- silicon monotelluride [Cmc2_1, #36]: r2SCAN+rVV10 and r2SCAN maximum longitudinal piezoelectric stress coefficient 0.40 C/m2, maximum d_33 over all directions 8.4 pC/N, maximum piezoelectric strain constant in shear 21.7 pC/N, absolute value of the hydrostatic piezoelectric charge coefficient 9.1 pC/N, longitudinal g_max 63.1 mV m/N, highest electromechanical coupling constant K² (thickness mode) 1.2 %
- Ag3PSe4 [Pmn2_1, #31]: r2SCAN meta-GGA maximum longitudinal piezoelectric stress coefficient 0.37 C/m2, maximum d_33 over all directions 10.4 pC/N, maximum piezoelectric strain constant in shear 16.8 pC/N, absolute value of the hydrostatic piezoelectric charge coefficient 3.5 pC/N, longitudinal g_max 94.5 mV m/N, highest electromechanical coupling constant K² (thickness mode) 2.1 %